Computed values

LC-ωPBE-D3(BJ)/SMD//B3LYP-D4 predicts that Si-H scission by F⁻ (aq., SiH(SiH3)(OH)-H cluster for Si) (3 additional explicit H₂O, etchant at 1 mol L⁻¹, associative reaction path) (remark: this method missed its lab check; no saddle was found, so a constrained structure stands in for it) has a Gibbs energy of the first transition state relative to the separated reactants (Si-F forms, 25 °C) of 51.7 kJ/mol.
optB88-vdW//rev-vdW-DF2 gives RhCl(PF3)2 adsorbed on Rh(211) with a precoverage of 7.3 CO nm⁻² (in-plane cell area 1.78 nm²) (remark: the same calculation in rev-vdW-DF2 missed its lab check on clean surfaces; it may split as it lands) an adsorption energy (negative if bound) of -3.27 eV.
r2SCAN meta-GGA gives a copper-on-gallium substitution in GaAs (total magnetic moment 2 μB for q = 0 and 1 μB for q = -1) (remark: depends on the cell's size; such values missed their lab check) an emission width at 0 K (electron capture at charge 0) of 0.08 eV and an emission width at 0 K (hole capture at charge -1) of 0.07 eV.
PBEsol ΔSCF on r2SCAN+rVV10 geometries predicts that a C atom (bonded to 3 H and Al; one of 2 alike) of intact adsorbed AlMe2(OiPr) on bare Al(111) (coverage 0.91 per nm²) (remark: its lab check passed, but had no case like this) has a core-level C 1s binding energy (from the Fermi level, calibrated to one measured line) of 283.59 eV.
HSE06 ΔSCF on r2SCAN+rVV10 geometries predicts that a C atom (in C5H5Ni; bonded to H, 2 C and Ni; one of 5 alike) of the adsorbed product of the step O-H* + NiCp2 → O-Ni(C5H5)* + CpH on surface-hydroxylated (0001) α-Al2O3 (areal density of bridging OH = 15.3 nm⁻²) (areal coverage of 0.73 per square nanometer) (remark: its lab check passed, but had no case like this; the product may have lower forms) has a core-level C 1s binding energy (from the vacuum level of the adsorbate-free surface, calibrated to one measured line) of 288.64 eV.
r2SCAN with half a core hole gives an O atom (neighbours Zn at 2.02 Å (which has 4 O), In at 2.14 Å (6 O), In at 2.18 Å (6 O)) in amorphous indium-zinc oxide (1:2 In:Zn) (quenched sample no. 5, free of defects, convolved with a 1 eV broadening function, energies calibrated on the observed peak of ZnO) (remark: not checked against measurements; a learned potential made the glass) a peak cross-section of the O K-edge absorption (1st of 4 peaks) of 1.12 Mb, a peak cross-section of the O K-edge absorption (2nd of 4 peaks) of 0.73 Mb, a peak cross-section of the O K-edge absorption (3rd of 4 peaks) of 0.69 Mb and a peak cross-section of the O K-edge absorption (4th of 4 peaks) of 0.46 Mb.
rev-vdW-DF2//r2SCAN+rVV10 predicts that the reaction N-H* + V(NMe2)4 → N-V(NMe2)3* + HNMe2 (first ligand exchange) on β-Si3N4(0001) with 6.0 NH2 and 6.0 NH per nm² (1.50 nm² cell) (remark: r2SCAN+rVV10 missed its lab check on barriers; includes a rearrangement after desorption) has an overall barrier (largest rise from any state to a later one, desorption included) of 1.42 eV.
RPBE predicts that diffusion of the pair of substitutional W and a vacancy on Si sites along the (112)[1-10] symmetric tilt grain boundary in C11b MoSi2 (remark: not checked against measurements; the defect's lowest form includes an antisite, and might come apart) has a segregation energy from the same defect in bulk MoSi2 (negative if bound) of -2.43 eV.
r2SCAN meta-GGA gives tantalum at the Σ13 (320)[001] symmetric tilt boundary of face-centered cubic Cu (Cu substitutional site, 1.3 Å off the boundary plane, 1 solute/0.69 nm²) (remark: this method missed its lab check) a segregation energy from a substitutional site in bulk Cu (negative if bound) of -0.19 eV.
r2SCAN meta-GGA gives BAs in No. 216 (tensile axis ∥ [211], all other σ_ij = 0) a true tensile stress (at 1% tensile strain) of 3.12 GPa, a true tensile stress (at 2.5% tensile strain) of 7.53 GPa, a true tensile stress (at 5% tensile strain) of 14.2 GPa, a true tensile stress (at 7.5% tensile strain) of 19.8 GPa, a true tensile stress (at 10% tensile strain) of 24.4 GPa and a true tensile stress (at 12.5% tensile strain) of 27.8 GPa.
rev-vdW-DF2//r2SCAN+rVV10 predicts that the reaction HF(g) → HF(surface, split or whole) on OH-bearing a-SiO2 + 1.4 HF(ads)/nm² in a rearranged geometry (surface area of 1.45 nm² per cell) (remark: not checked against measurements; a rebuilt layer, which a real surface needn't reach; one patch of a glass that a learned potential made) has a mean reaction energy (from zero up to this coverage) of -1.14 eV and a mean reaction energy (from 0.7 per nm² up to this coverage) of -1.18 eV.
r2SCAN on HSE06 geometries predicts that a niobium-on-magnesium substitution in MgO (charge 0, spin 3/2, about Oh symmetry, nucleus: Nb with 6 O at 2.21 Å, part of the defect and with the most spin) (remark: not checked against measurements) has a quadrupole coupling eQVzz/h of ⁹³Nb of 0.00 MHz.
binary-encounter-Bethe (BEB) theory on G0W0 levels//ωB97X-D3(BJ) predicts that gaseous In(CF3) (name: (trifluoromethyl)indium) (remark: not checked against measurements) has an electron-impact ionization rate coefficient (Maxwellian electrons, kT = 2 eV) of 2.4e-16 m³/s, an electron-impact ionization rate coefficient (Maxwellian electrons, kT = 3 eV) of 1.7e-15 m³/s, an electron-impact ionization rate coefficient (Maxwellian electrons, kT = 5 eV) of 1e-14 m³/s and an electron-impact ionization rate coefficient (Maxwellian electrons, kT = 10 eV) of 5.3e-14 m³/s.
r2SCAN+rVV10 gives an isolated slab with 6 metal-atom layers built from bulk P21/c ZrO2 in the (111) orientation (bare film, 1 Zr replaced by Si per 49 Å², dopants one cation layer below the surface) (remark: not checked against measurements) a mean change on doping in the bond vectors of cation layer 1 (counted from the face near the dopants) of 0.29 Å, a mean change on doping in the bond vectors of cation layer 2 (counted from the face near the dopants) of 0.35 Å, a mean change on doping in the bond vectors of cation layer 3 (counted from the face near the dopants) of 0.14 Å, a mean change on doping in the bond vectors of cation layer 4 (counted from the face near the dopants) of 0.07 Å, a mean change on doping in the bond vectors of cation layer 5 (counted from the face near the dopants) of 0.04 Å and a mean change on doping in the bond vectors of cation layer 6 (counted from the face near the dopants) of 0.02 Å.
r2SCAN+rVV10 gives antipolar Pbca-HfO2 with 6.25% of the host cations replaced by scandium and 3.12% by molybdenum (zero stress, one Hf29Sc2MoO64 special quasirandom structure (SQS)) (remark: not checked against measurements) a calculated band gap (counting any defect levels) of 2.18 eV.
PBEsol on r2SCAN geometries predicts that Sn impurity in Ta2C in No. 164 (chemical-potential range limited by precipitation of the pure elements or by vacancies forming spontaneously, without other compounds as competing phases) (remark: the same calculation in r2SCAN missed its lab check) has an equilibrium activation energy of diffusion by Ta vacancies, from its most stable site (Ta-rich) of 8.75 eV and an equilibrium activation energy of diffusion by Ta vacancies, from its most stable site (C-rich) of 7.75 eV.
r2SCAN meta-GGA gives amorphous TiB2 (remark: not checked against measurements; a learned potential made the glass) a density of 4.17 g/cm³ and a rough bulk modulus of 210 GPa.
LAK with a full core hole on r2SCAN geometries predicts that an O atom (neighbours Ga at 1.80 Å (which has 4 O), In at 2.14 Å (6 O), In at 2.14 Å (6 O)) in amorphous indium gallium zinc oxide with an atomic ratio of In:Ga:Zn = 2:3:1 (quenched sample no. 6, free of defects, convolved with a 1 eV broadening function, energies calibrated on the observed peak of ZnO) (remark: not checked against measurements; a learned potential made the glass) has a peak cross-section of the O K-edge absorption (1st of 2 peaks) of 1.17 Mb and a peak cross-section of the O K-edge absorption (2nd of 2 peaks) of 0.84 Mb.
r2SCAN meta-GGA predicts that a complex of a hydrogen interstitial and a nitrogen-on-phosphorus substitution in GaP (charge -1, C2v symmetry, local vibrational mode: the 2nd highest of 6) (remark: the cell may be too small) has a harmonic wavenumber of 1177 cm-1, a harmonic wavenumber (64-site cell, one k-point) of 1166 cm-1, a harmonic wavenumber (D in place of the defect's H) of 850 cm-1 and a harmonic wavenumber (¹⁵N in place of ¹⁴N at the defect's N) of 1176 cm-1.
DFT (PBEsol) predicts that Fe in Im-3m (in tension along [110], other stresses relaxed) (remark: past the first instability in PBEsol) has a shortest Fe-Fe distance (among the unstrained crystal's neighbours, at the highest stress) of 2.37 Å and a longest Fe-Fe distance (among the unstrained crystal's neighbours, at the highest stress) of 3.29 Å.
r2SCAN+rVV10 gives Ca-substituted wurtzite ZnS (16.7% cation-site substitution) (cell relaxed to zero stress, single Zn40Ca8S48 SQS, all units switched together via the layered hexagonal phase) (remark: not checked against measurements) a switching barrier of 238.6 meV per formula unit, an energy of the reversed state relative to the start, with the dopants left in place of 0.9 meV per formula unit and a spontaneous polarization (half the charge switched along c) of 56.7 μC/cm².
DD-r2SCAN predicts that a complex of a lithium interstitial and a titanium-on-hafnium substitution in monoclinic HfO2 in No. 14 (most stable geometry for each charge state) (remark: the supercell may bias an open shell's anisotropy; not checked against measurements) has a slope of the formation energy with tensile biaxial strain in the (001) plane (charge 0) of 4 meV/% and a slope of the formation energy with tensile strain under uniaxial stress along [100] (charge 0) of -15 meV/%.
ωB97X-D3(BJ) predicts that the product complex of the gas-phase silylation Co(Me-amd)2 + Si2H6 → Co(Me-amd)(SiH3) + SiH3N(C(CH3)(NCH3))(CH3) (quartet; Me-amd: N,N'-dimethylacetamidinate) has an entropy at 298 K and 1 bar relative to the separated reactants of -167.6 J/(mol K), a total Hirshfeld charge on the first reactant's atoms of 0.15 e and a net spin population on the first reactant's atoms of 2.87.
harmonic transition-state theory on r2SCAN+rVV10//rev-vdW-DF2 gives the reaction SiF2CH3* → CH3* + SiF2* on Si/Ti-terminated Ti5Si3(0001) (remark: the same calculation in rev-vdW-DF2 missed its lab check on barriers; run without spin, with rev-vdW-DF2's change with spin added; the program warned about an electronic state) a log10 of the forward rate constant in s⁻¹ (200 °C) of -4.7, a log10 of the forward rate constant in s⁻¹ (300 °C) of -1.5, a log10 of the forward rate constant in s⁻¹ (400 °C) of 0.7 and a log10 of the backward rate constant in s⁻¹ (300 °C, per site at unit coverages) of -3.4.